First-principles data

[r²SCAN] CuLuSi(11-20) surface (P6_3/mmc), film thickness 6.1 Å: calculated electronic band gap = 0.00 eV
[GGA-PBEsol] Ga2In2La3(0 1 0) surface (C2/m), film thickness 10.4 Å: DOS within ~0.2 eV of EF = 1.000 states/eV per atom
[TM] SnIn2SrO6 (R3), neutral In-on-Sn antisite defect, 40-site supercell: calculated largest spacing between adjacent energy levels near the Fermi level = 1.504 eV, calculated HOMO-LUMO gap = 0.000 eV
[GGA-PBEsol] Ga2Co(0 1 0) surface (Fddd), film thickness 4.3 Å: calculated electronic band gap = 0.00 eV
[r²SCAN] PdCs2S2 (Cmc2_1): V/N = 30.3 A^3/atom
[r²SCAN+D3(BJ)-ATM] L10 IrV (P4/mmm), vanadium-site Au, 1/16 substitution: DOS within ~0.4 eV of EF = 0.996 states/eV per atom
[GGA-PBEsol] V3SiC (Cmcm): DOS within ~0.2 eV of EF = 0.614 states/eV per atom, shear modulus (VRH average) = 124.2 GPa, isotropic Young's modulus in the Voigt–Reuss–Hill (VRH) scheme = 315.8 GPa, Poisson's ratio (Hill) = 0.272, polycrystalline longitudinal sound velocity = 8.355 km s⁻¹, transverse sound velocity vt of the polycrystalline aggregate = 4.677 km s⁻¹
[r²SCAN] AlCoBe4 (F-43m), Co-site Ni, 1/8 substitution: energy of substitution = 0.20 eV